| Formula | Space group | System | Theory | Remark | Result |
|---|---|---|---|---|---|
| (001)-oriented monoclinic HfO2 on amorphous SiO2 | - | O atom (bonded to 1 Si at 1.64 Å and 2 Hf at 2.17 to 2.27 Å; 2.1 Å from the defect's centre; 0.1 Å into the monoclinic HfO2 from the interface) at an O vacancy (charge +2; 0.7 Å into the monoclinic HfO2 from the interface) in a stack | r²SCAN ΔSCF on HSE06 geometries | atoms' shifts narrowly missed their lab check; one small model of the interface | O 1s XPS chemical shift from the mean line inside the monoclinic HfO2 layer of the defect-free stack 2.02 eV |
| amorphous In-Ga-Zn oxide (In:Ga:Zn = 1:1:4) | - | O atom (neighbours Ga at 1.86 Å (which has 4 O), Zn at 1.93 Å (4 O), In at 2.13 Å (3 O); 2.64 Å from the defect) at an O vacancy (charge 0; the missing O was bonded to 1 In and 2 Zn; nearest metals Zn at 1.6 Å, Zn at 1.7 Å, In at 1.8 Å, Zn at 2.8 Å and In at 3.0 Å) | LAK ΔSCF on r²SCAN geometries | not checked against measurements; a learned potential made the glass | O 1s core-level binding energy shift relative to the O average in the defect-free film -0.41 eV |
| amorphous GaZnO_x (Ga/Zn = 5/1) | - | O atom (neighbours Ga at 1.87 Å (which has 5 O), Ga at 1.89 Å (6 O), Ga at 1.99 Å (4 O); 3.58 Å from the defect) at interstitial H (charge -1; as H on metal; nearest metals Ga at 1.6 Å, Zn at 2.0 Å, Ga at 3.1 Å, Zn at 3.1 Å and Zn at 3.2 Å) | HSE06 ΔSCF on r²SCAN geometries | not checked against measurements; a learned potential made the glass; usually not the lowest form at this charge; includes a lasting rearrangement of the glass; without the cell's charged background, about 0.2 eV higher per unit of positive charge | O 1s core-level binding energy shift relative to the O average in the defect-free film -0.73 eV |
| hydroxyl-covered hexagonal La2O3(0001) bearing 10.0 OH groups per square nanometer | - | surface O atom (bonded to 3 La; 1.0 Å below the adsorbate-free surface's top heavy atom) beside the adsorbed product of the step O-H* + ZnEt2 → O-ZnEt* + C2H6, coverage = 0.83/nm2 | r²SCAN ΔSCF on r²SCAN+rVV10 geometries | its lab check passed, but had no case like this; one of several forms of this termination; the surface is metastable, as it has a lower form; the substrate's O line converged slowly; the product may have lower forms; a little less sure, as it converged slowly | XPS chemical shift of O 1s from the substrate component -0.18 eV; final-state contribution to the O 1s core-level shift relative to the substrate peak 0.15 eV |
| bare GaN(10-10) | - | O atom (bonded to C, and to Ga of the surface) of intact adsorbed HCOOH, coverage 1.01 per nm² | PBEsol ΔSCF on r²SCAN+rVV10 geometries | not checked against measurements; at best metastable, as a reacted form is lower | ΔBE(O 1s) vs. O bonded to C in HCOOH(g) -3.42 eV |
| hydroxylated monoclinic HfO2(-111) surface (2.3 terminal OH/nm², 2.3 bridging OH/nm²) | - | O atom (in C8H19HfO3; bonded to H and Hf, and to Hf of the surface) of the adsorbed product of the step O-Hf(OtBu)3* + H2O → O-Hf(OH)(OtBu)2* + tBuOH (earlier: Hf(OtBu)4 binds at O-H and loses OtBu as tBuOH), coverage = 0.76/nm2 | PBEsol ΔSCF on r²SCAN+rVV10 geometries | not checked against measurements; the product may have lower forms | EB(O 1s) − EB(O 1s of O bonded to 2 H in gas-phase H2O) -2.56 eV |
| monoclinic-phase HfO2(001) capacitor with Ti3AlC(001) electrodes | - | O atom (bonded to 3 Hf at 2.00 to 2.14 Å; 2.7 Å from the defect's centre; 4.3 Å into the monoclinic HfO2(001) from the electrode's outer plane) at Mg on Hf's site (2.9 Å into the monoclinic HfO2(001) from the electrode's outer plane) in a stack | r²SCAN ΔSCF | atoms' shifts narrowly missed their lab check; one small model of the interface; the stack's own moments are left out; the shift's zero is unsure by a few tenths of an eV | O 1s core-level shift relative to the mean binding energy 3 to 5.5 Å from the metal in defect-free monoclinic HfO2(001) -0.40 eV |
| amorphous InZnO_x (In/Zn = 1/1) | - | O atom (neighbours Zn at 1.91 Å (which has 4 O), In at 2.12 Å (5 O), In at 2.13 Å (6 O), In at 2.52 Å (4 O); 3.52 Å from the defect) at an O vacancy holding one H (charge -1; as H on metal; the missing O was bonded to 3 In; nearest metals In at 2.1 Å, In at 2.2 Å, In at 2.3 Å, Zn at 3.1 Å and Zn at 3.2 Å) | LAK ΔSCF on r²SCAN geometries | not checked against measurements; a learned potential made the glass; it may ionize in a larger cell; metals trap two of the electrons, and in HSE06 such forms are almost never as stable as charge +1; without the cell's charged background, about 0.2 eV higher per unit of positive charge | O 1s core-level binding energy shift relative to the O average in the defect-free film -0.35 eV |
| amorphous GaZnO_x (Ga/Zn = 1/5) | - | O atom (neighbours Zn at 1.84 Å (which has 4 O), Zn at 1.88 Å (4 O), Zn at 1.89 Å (4 O); 3.08 Å from the defect) at an O vacancy holding two H (charge 0; as two H on metals; the missing O was bonded to 4 Zn; nearest metals Zn at 2.0 Å, Zn at 2.1 Å, Zn at 2.4 Å, Zn at 2.8 Å and Zn at 2.9 Å) | HSE06 ΔSCF on r²SCAN geometries | not checked against measurements; a learned potential made the glass; includes a lasting rearrangement of the glass | O 1s core-level binding energy shift relative to the O average in the defect-free film -0.91 eV |
| a-HfO2/a-Al2O3 stack | - | O atom (bonded to 2 Hf at 1.93 to 1.96 Å with an angle of 151°; 4.8 Å from the defect's centre; 4.7 Å into the amorphous HfO2 from the interface) at an O vacancy (charge 0; 0.5 Å into the amorphous HfO2 from the interface) in a stack | HSE06 ΔSCF | atoms' shifts narrowly missed their lab check; one small model of the interface | O 1s binding energy shift relative to the average inside the defect-free amorphous HfO2 -0.39 eV |
| amorphous phase of In-Ga-Zn-O with 2:3:1 cation stoichiometry | - | O atom (neighbours Ga at 1.82 Å (which has 4 O), Ga at 1.86 Å (4 O), In at 2.19 Å (5 O); 3.24 Å from the defect) at an O vacancy holding one H (charge -1; as H on metal; the missing O was bonded to 1 In, 1 Ga and 2 Zn; nearest metals Zn at 1.8 Å, Zn at 1.9 Å, Ga at 2.1 Å, In at 2.4 Å and In at 3.4 Å) | LAK ΔSCF on r²SCAN geometries | not checked against measurements; a learned potential made the glass; metals trap two of the electrons, and in HSE06 such forms are almost never as stable as charge +1; without the cell's charged background, about 0.2 eV higher per unit of positive charge | O 1s core-level binding energy shift relative to the O average in the defect-free film 0.25 eV |
| α-quartz silica | - | interstitial lithium complexed with a gallium atom occupying a silicon lattice site, charge 0, atom: O with 1 Si at 1.60 Å, 1 Ga at 1.86 Å and 1 Li at 1.91 Å, 1.9 Å from the defect | PBEsol ΔSCF on r²SCAN geometries | such values missed their lab check | O 1s core-level shift relative to the perfect crystal -0.80 eV |
| bare Mo(110) | - | O atom (in C14H20HfO; bonded to C and Hf) of reacted Hf(MeCp)2Me(OMe) (rearranged), coverage 0.65 per nm² | PBEsol ΔSCF on r²SCAN+rVV10 geometries | not checked against measurements; other products may be lower | core-level O 1s binding-energy shift (relative to O bonded to C and Hf in gaseous Hf(MeCp)2Me(OMe), after adding the adsorbate-free surface's work function) -0.43 eV |
| bixbyite indium(III) oxide | Ia-3, cubic | zirconium atom occupying an indium lattice site complexed with a gallium atom occupying an indium lattice site, charge +1, on the In site with 6 O at 2.18 Å and the In site with 6 O at 2.13 to 2.23 Å, atom: O with 1 Zr at 2.08 Å, 1 Ga at 2.11 Å and 2 In at 2.29 Å, 2.1 Å from the defect | PBEsol ΔSCF on r²SCAN geometries | such values missed their lab check | O 1s core-level shift relative to the perfect crystal 0.37 eV |
| amorphous In-Zn oxide (In:Zn = 1:2) | - | O atom (of those within 4 Å) whose 1s level changes most at interstitial H (charge -1) | LAK ΔSCF on r²SCAN geometries | not checked against measurements; a learned potential made the glass; without the cell's charged background, about 0.2 eV higher per unit of positive charge; some sites may ionize in a larger cell; some sites aren't minima in HSE06; some sites include a lasting rearrangement of the glass; most sites probably have a lower form | average O 1s binding energy shift of 28 sites with respect to the O average in the defect-free film -0.30 eV; O 1s chemical shift with respect to the average O 1s binding energy in the defect-free film, lowest of 28 sites -1.08 eV; XPS binding-energy shift of O 1s from the oxygen average in the defect-free film (highest value among 28 sites) 0.48 eV; average O 1s BE shift for the 10 sites with 2 In and 2 Zn nearest neighbors (vs. the O mean in the defect-free film) -0.26 eV; site-averaged O 1s CLS in 3-fold indium coordination (3 sites, site BE minus mean O BE in the defect-free film) -0.84 eV; average O 1s BE shift for the 8 sites with 1 In and 3 Zn nearest neighbors (vs. the O mean in the defect-free film) -0.18 eV |
| amorphous InZnO_x (In/Zn = 5/1) | - | O atom (of a hydroxyl; neighbours In at 2.26 Å (which has 6 O), In at 2.30 Å (5 O), In at 2.33 Å (6 O); H at 1.007 Å; 1.01 Å from the defect) at interstitial H (charge +1; as a hydroxyl; nearest metals In at 2.6 Å, In at 2.7 Å, In at 2.8 Å, In at 2.9 Å and In at 3.0 Å) | HSE06 ΔSCF on r²SCAN geometries | a learned potential made the glass; without the cell's charged background, about 0.2 eV higher per unit of positive charge | O 1s core-level binding energy shift relative to the O average in the defect-free film 1.25 eV |
| amorphous phase of In-Ga-Zn-O with 3:1:1 cation stoichiometry | - | O atom (neighbours In at 2.12 Å (which has 4 O), In at 2.13 Å (4 O), In at 2.28 Å (6 O), In at 2.40 Å (6 O); 2.31 Å from the defect) at an O vacancy (charge +2; the missing O was bonded to 2 In and 2 Zn; nearest metals Zn at 2.1 Å, In at 2.2 Å, In at 2.4 Å, Zn at 3.1 Å and In at 3.8 Å) | HSE06 ΔSCF on r²SCAN geometries | not checked against measurements; a learned potential made the glass; without the cell's charged background, about 0.2 eV higher per unit of positive charge | O 1s core-level binding energy shift relative to the O average in the defect-free film 0.90 eV |
| a-HfO2/a-InGaZnO4 stack | - | O atom (bonded to 1 H at 1.01 Å, 2 In at 2.13 to 2.30 Å and 1 Hf at 2.49 Å; bonded to the added H; 1.1 Å into the amorphous InGaZnO4 from the interface) at Hf on Ga's site with added H (charge +2; 2.3 Å into the amorphous InGaZnO4 from the interface) in a stack | PBEsol ΔSCF on HSE06 geometries | atoms' shifts narrowly missed their lab check; one small model of the interface; includes a wider rearrangement of the stack | O 1s binding energy shift relative to the average inside the defect-free amorphous InGaZnO4 1.19 eV; O 1s initial-state shift with respect to the average binding energy in the interior of the amorphous InGaZnO4 without the defect 0.92 eV; core-hole screening part of the oxygen 1s XPS peak shift from the mean position inside the defect-free amorphous InGaZnO4 layer 0.27 eV |
| Al2O3-on-silicon system with (001) substrate orientation | - | O atom (bonded to 2 Al at 1.69 to 1.71 Å with an angle of 121°; 3.2 Å from the defect's centre; 2.4 Å into the amorphous Al2O3 from the interface) at a Si dangling bond (backed by two Si and one O) (charge 0; spin moment 1 μB; 0.6 Å into the Si from the interface) in a stack | HSE06 ΔSCF | atoms' shifts narrowly missed their lab check; one small model of the interface; the mean of any spin-split line | O 1s core-level shift (CLS) referenced to the same atom in the defect-free cell -0.09 eV |
| melt-quenched amorphous InGaZnO4 (quench rate 270 K/ps) | - | O atom (neighbours Ga at 1.87 Å (which has 4 O), Zn at 1.97 Å (4 O), Ga at 2.05 Å (4 O), Zn at 2.12 Å (4 O); 2.38 Å from the defect) at an O vacancy with one H 2.3 Å away (charge -1; as H on metal; the missing O was bonded to 2 In and 2 Zn; the metals nearest to the vacant site are Zn at 1.6 Å, In at 1.8 Å, Zn at 1.9 Å, In at 2.3 Å and Ga at 3.4 Å) | LAK ΔSCF on r²SCAN geometries | not checked against measurements; a learned potential made the glass; it may ionize in a larger cell; metals trap two of the electrons, and in HSE06 such forms are almost never as stable as charge +1; without the cell's charged background, about 0.2 eV higher per unit of positive charge | O 1s core-level binding energy shift relative to the O average in the defect-free film 0.19 eV |
| HfO2 on SiO2/Si(001) | - | O atom (bonded to 3 Hf at 1.99 to 2.19 Å; 2.8 Å from the defect's centre; 2.9 Å into the amorphous HfO2 from the SiO2/HfO2 interface nearest the channel's upper face) at an O vacancy (charge 0; 4.5 Å into the amorphous HfO2 from the SiO2/HfO2 interface nearest the channel's upper face) in a stack | PBEsol ΔSCF on HSE06 geometries | atoms' shifts narrowly missed their lab check; one small model of the interface; without the defect, a final state kept from drawing electrons into an empty level; a final state kept from drawing electrons into an empty level | O 1s core-level shift (CLS) referenced to the same atom in the defect-free cell -0.03 eV; initial-state part of the defect-induced O 1s BE shift (same atom, with vs. without the defect) 0.03 eV; final-state contribution to the O 1s core-level shift relative to the same atom without the defect -0.06 eV |
| amorphous Al2O3 on bixbyite In2O3(001) | - | O atom (bonded to 1 W at 1.77 Å and 1 In at 2.19 Å with an angle of 147°; bonded to the added W; 0.6 Å into the bixbyite In2O3 from the interface) at W on In's site with added H (charge +3; spin moment 1 μB; at the interface) in a stack | PBEsol ΔSCF on HSE06 geometries | atoms' shifts narrowly missed their lab check; one small model of the interface; the mean of any spin-split line; includes a wider rearrangement of the stack | O 1s core-level shift (CLS) referenced to the same atom in the defect-free cell 1.87 eV |
| rutile titanium dioxide | P4_2/mnm, tetragonal | oxygen vacancy complexed with a fluorine atom occupying an oxygen lattice site, charge +3, atom: O with 3 Ti at 1.76 to 2.03 Å, 2.8 Å from the defect | r²SCAN ΔSCF | such values missed their lab check | O 1s core-level shift relative to the perfect crystal 0.65 eV; initial-state O 1s binding-energy shift with respect to the pristine crystal 0.50 eV; screening contribution to the O 1s binding-energy shift with respect to the pristine crystal 0.15 eV |
| bare Cu(111) | - | O atom (bonded to C and Si; one of 3 alike) of intact adsorbed (3-aminopropyl)triethoxysilane, coverage 0.67 per nm² | PBEsol ΔSCF on r²SCAN+rVV10 geometries | not checked against measurements; the hole is probably overscreened in this small cell | core-level O 1s binding-energy shift (relative to O bonded to C and Si in gaseous APTES, after adding the adsorbate-free surface's work function) -0.26 eV |